First-principles data

Within r2SCAN meta-GGA, VWSi4 (Cmmm, #65) is found to have an E_f of -0.35 eV/atom. Pb3HgSe4 (R-3m) was studied in LAK (remark: doubtful: it includes the strain energy of another functional's geometry), where its E_f equals -0.48 eV/atom. Within DFT (PBE), IrNiGe (Pmn2_1, #31) (remark: doubtful: it includes the strain energy of another functional's geometry) is found to have an E_f of -0.18 eV/atom. MnCoNi2B2 (Fmm2, #42) was studied in MACE-MPA-0 (machine-learned potential), where its E_f equals -0.28 eV/atom. CuInSn (I4mm) was studied in rev-vdW-DF2, where its E_f equals 0.10 eV/atom. VSiC2 (P3m1, #156) (ferromagnetic order) was studied in r2SCAN meta-GGA, where its E_f equals -0.02 eV/atom. Within DFT (PBEsol), In7P3Sb4 (R3m, #160) is found to have an E_f of -0.07 eV/atom. Within DFT-LDA, Ag6GaSn (Pmm2, #25) (remark: doubtful: it includes the strain energy of another functional's geometry) is found to have an E_f of -0.03 eV/atom. Within DFT (PBE), LiScAs2O7 (C2, #5) is found to have an E_f of -1.94 eV/atom. TiPtSe4 (P-3m1, #164) was studied in rev-vdW-DF2 (remark: doubtful: it includes the strain energy of another functional's geometry), where its E_f equals -0.74 eV/atom. ordered LuIn1.5Ga1.5 (Pmm2, #25) was studied in PET-OMAD-S (machine-learned potential), where its E_f equals -0.41 eV/atom. Within DFT (PBE), ordered AlP0.75As0.25 (R3m, #160) is found to have an E_f of -0.59 eV/atom. Within DFT (PBE), GaAl3P2Sb2 (P-4m2, #115) is found to have an E_f of -0.33 eV/atom. Within DFT (PBEsol), SnGe3S4 (Cmmm) is found to have an E_f of -0.38 eV/atom. Sr2ZrPbO6 (I4/m) was studied in DFT (PBE), where its E_f equals -2.48 eV/atom. In4Te2SeS (P3m1, #156) was studied in r²SCAN+D3(BJ) (remark: doubtful: it includes the strain energy of another functional's geometry), where its E_f equals -0.55 eV/atom.